Computed values

bare W(100) slab, one impact of a neutral 8 eV He atom, incident along the normal, on a line that passes 0.53 Å from W at the top and 1.73 Å from W 1.5 Å below the top, slab at 0 K, at the moment of the greatest force on the projectile
functional: RPBE on r2SCAN geometries
remark: not checked against measurements; one trajectory, not a mean
potential energy change ΔE_pot from the resting slab and far-off projectile: 7.22 eV

bare Pt(111), one impact of a neutral 6.8 eV Xe atom, incident at 30° from the normal, on a line that passes 0.92 Å from Pt at the top and 1.86 Å from Pt at the top, slab at 0 K, at the moment of the greatest force on the projectile
functional: r2SCAN+rVV10 on r2SCAN geometries
remark: not checked against measurements; one trajectory, not a mean
potential energy change ΔE_pot from the resting slab and far-off projectile: 3.50 eV

Si(100)-(2×1) with F-saturated dimers (1 F on each dimer Si), one impact of a neutral 50 eV Ar atom, incident along the normal, on a line that passes 1.31 Å from Si 2.5 Å below the top and 0.63 Å from Si 3.9 Å below the top, slab at 0 K, at the moment of the greatest force on the projectile
functional: RPBE on r2SCAN geometries
remark: not checked against measurements; one trajectory, not a mean
potential energy change ΔE_pot from the resting slab and far-off projectile: 24.09 eV